Relaxed structures from a DFT study of these cases:
- Pd in place of one Co atom 0.2 Å below the Al/Co-terminated CoAl(110) surface
- Pd in place of one Co atom 2.1 Å below the Al/Co-terminated CoAl(110) surface
- Pd in place of one Co atom 4.1 Å below the Al/Co-terminated CoAl(110) surface

They can include metastable forms, forms that only their symmetry keeps from distorting, and reference structures, such as a clean host or a free molecule. Many lattices were held, and may come from another functional. Learned potentials proposed many of the starting structures, and made any amorphous part.

A slab (36 Al, 35 Co and 1 Pd atoms), relaxed in rev-vdW-DF2 with the first 24 atoms held:
72
Lattice="8.509 0 0 -2.8363 8.0223 0 0 0 23.5" pbc="T T F"
Al 0 0 5.5
Co 6.145 0.669 5.5
Al 3.782 1.337 5.5
Co 1.418 2.006 5.5
Al -0.945 2.674 5.5
Co 5.2 3.343 5.5
Al 2.836 4.011 5.5
Co 0.473 4.68 5.5
Al -1.891 5.348 5.5
Co 4.255 6.017 5.5
Al 1.891 6.685 5.5
Co -0.473 7.354 5.5
Co 4.255 0 7.506
Al 1.891 0.669 7.506
Co -0.473 1.337 7.506
Al 5.673 2.006 7.506
Co 3.309 2.674 7.506
Al 0.945 3.343 7.506
Co -1.418 4.011 7.506
Al 4.727 4.68 7.506
Co 2.364 5.348 7.506
Al 0 6.017 7.506
Co -2.364 6.685 7.506
Al 3.782 7.354 7.506
Al 0 0 9.501
Co 6.145 0.67 9.511
Al 3.781 1.338 9.504
Co 1.416 2.006 9.511
Al -0.946 2.676 9.509
Co 5.2 3.343 9.516
Al 2.836 4.011 9.504
Co 0.472 4.679 9.516
Al -1.89 5.346 9.509
Co 4.256 6.016 9.511
Al 1.891 6.685 9.504
Co -0.473 7.353 9.511
Co 4.254 0 11.503
Al 1.891 0.669 11.52
Co -0.472 1.335 11.502
Al 5.672 2.008 11.528
Co 3.307 2.675 11.505
Al 0.945 3.344 11.53
Co -1.419 4.011 11.529
Al 4.727 4.678 11.53
Co 2.365 5.347 11.505
Al 0 6.015 11.528
Co 6.144 6.687 11.502
Al 3.781 7.353 11.52
Al 8.508 0 13.517
Co 6.146 0.667 13.505
Al 3.783 1.334 13.517
Co 1.421 2.004 13.507
Al -0.937 2.652 13.525
Co 5.201 3.342 13.526
Al 2.836 4.011 13.53
Co 0.471 4.68 13.526
Al 6.608 5.369 13.525
Co 4.25 6.017 13.507
Al 1.888 6.688 13.517
Co -0.475 7.355 13.505
Co 4.254 0 15.433
Co -0.458 1.307 15.448
Co 3.34 2.661 15.439
Co 2.331 5.361 15.439
Co 6.129 6.715 15.448
Pd -1.419 4.011 15.606
Al 1.907 0.673 15.659
Al 5.654 1.931 15.678
Al 1.026 3.306 15.674
Al 4.645 4.715 15.674
Al 0.017 6.091 15.678
Al 3.764 7.348 15.659

A slab (36 Al, 35 Co and 1 Pd atoms), relaxed in rev-vdW-DF2 with the first 24 atoms held:
72
Lattice="8.509 0 0 -2.8363 8.0223 0 0 0 23.5" pbc="T T F"
Al 0 0 5.5
Co 6.145 0.669 5.5
Al 3.782 1.337 5.5
Co 1.418 2.006 5.5
Al -0.945 2.674 5.5
Co 5.2 3.343 5.5
Al 2.836 4.011 5.5
Co 0.473 4.68 5.5
Al -1.891 5.348 5.5
Co 4.255 6.017 5.5
Al 1.891 6.685 5.5
Co -0.473 7.354 5.5
Co 4.255 0 7.506
Al 1.891 0.669 7.506
Co -0.473 1.337 7.506
Al 5.673 2.006 7.506
Co 3.309 2.674 7.506
Al 0.945 3.343 7.506
Co -1.418 4.011 7.506
Al 4.727 4.68 7.506
Co 2.364 5.348 7.506
Al 0 6.017 7.506
Co -2.364 6.685 7.506
Al 3.782 7.354 7.506
Al 0.002 0 9.508
Co 6.142 0.678 9.504
Al 3.78 1.336 9.508
Co 1.418 2.006 9.515
Al -0.943 2.675 9.508
Co 5.204 3.333 9.504
Al 2.834 4.011 9.508
Co 0.47 4.68 9.513
Al -1.889 5.349 9.508
Co 4.255 6.017 9.515
Al 1.889 6.684 9.508
Co -0.47 7.354 9.513
Co 4.251 0.002 11.517
Al 1.89 0.669 11.526
Co -0.472 1.34 11.516
Al 5.673 2.006 11.54
Co 3.31 2.671 11.516
Al 0.947 3.342 11.527
Co -1.414 4.01 11.517
Al 4.742 4.643 11.483
Co 2.365 5.348 11.519
Al 0.001 6.017 11.529
Co -2.364 6.685 11.519
Al 3.768 7.391 11.483
Co 6.146 0.665 13.526
Al 3.784 1.338 13.546
Co 1.419 2.006 13.516
Al 7.562 2.673 13.546
Co 5.2 3.346 13.526
Co 0.49 4.671 13.517
Pd 4.255 6.017 13.547
Co -0.489 7.363 13.517
Al 0.033 0.054 13.555
Al 2.804 3.957 13.555
Al -1.821 5.33 13.554
Al 1.822 6.703 13.554
Co 4.253 0.006 15.472
Co 8.032 1.345 15.474
Co 3.314 2.667 15.474
Co -1.416 4.005 15.472
Co 2.364 5.351 15.475
Co -2.363 6.683 15.475
Al 1.888 0.666 15.678
Al 5.672 2.006 15.681
Al 0.949 3.345 15.678
Al 0 6.017 15.68
Al 4.74 4.642 15.804
Al 3.77 7.392 15.803

A slab (36 Al, 35 Co and 1 Pd atoms), relaxed in rev-vdW-DF2 with the first 24 atoms held:
72
Lattice="8.509 0 0 -2.8363 8.0223 0 0 0 23.5" pbc="T T F"
Al 0 0 5.5
Co 6.145 0.669 5.5
Al 3.782 1.337 5.5
Co 1.418 2.006 5.5
Al -0.945 2.674 5.5
Co 5.2 3.343 5.5
Al 2.836 4.011 5.5
Co 0.473 4.68 5.5
Al -1.891 5.348 5.5
Co 4.255 6.017 5.5
Al 1.891 6.685 5.5
Co -0.473 7.354 5.5
Co 4.255 0 7.506
Al 1.891 0.669 7.506
Co -0.473 1.337 7.506
Al 5.673 2.006 7.506
Co 3.309 2.674 7.506
Al 0.945 3.343 7.506
Co -1.418 4.011 7.506
Al 4.727 4.68 7.506
Co 2.364 5.348 7.506
Al 0 6.017 7.506
Co -2.364 6.685 7.506
Al 3.782 7.354 7.506
Al 0 0 9.51
Co 6.145 0.669 9.524
Al 3.768 1.373 9.462
Co 1.414 2.008 9.523
Al 7.562 2.674 9.509
Co 5.2 3.346 9.522
Al 2.836 4.011 9.52
Co 0.473 4.676 9.522
Al -1.89 5.348 9.509
Co 4.259 6.015 9.523
Al 1.905 6.649 9.462
Co -0.473 7.354 9.524
Pd 4.254 0 11.538
Al 1.821 0.691 11.549
Co 8.019 1.344 11.527
Al 5.703 2.063 11.549
Co 3.307 2.673 11.533
Al 0.947 3.344 11.547
Co -1.418 4.011 11.526
Al 4.725 4.679 11.547
Co 2.365 5.35 11.533
Al -0.03 5.959 11.549
Co -2.347 6.678 11.527
Al 3.851 7.332 11.549
Co 6.142 0.667 13.536
Co 1.411 2.011 13.538
Co 5.199 3.351 13.539
Co 0.473 4.672 13.539
Co 4.261 6.012 13.538
Co -0.47 7.355 13.536
Al 0 0 13.563
Al 3.765 1.38 13.633
Al 7.559 2.673 13.563
Al 2.836 4.011 13.568
Al -1.887 5.35 13.563
Al 1.907 6.643 13.632
Co 4.254 0 15.497
Co 8.035 1.335 15.478
Co 3.299 2.702 15.515
Co -1.418 4.011 15.475
Co 2.373 5.321 15.515
Co -2.363 6.688 15.478
Al 1.889 0.674 15.692
Al 5.671 2.009 15.691
Al 0.932 3.337 15.699
Al 4.74 4.685 15.699
Al 0 6.014 15.691
Al 3.783 7.349 15.692
